## Ta2Se5 [Pmm2]
DFT-PBE results
mean density of states in a window of roughly ±0.4 eV centred on E$_{F}$: 0.422 states/eV per atom

## NbSi2C3 [P3m1], -3.6% biaxial strain in the (11-20) plane
DFT-PBE results
mean density of states in a window of roughly ±0.4 eV centred on E$_{F}$: 0.278 states/eV per atom
strain energy E$_{s}$: 42.74 meV atom⁻¹
average in-plane normal stress (+ tensile, − compressive): -16.42 GPa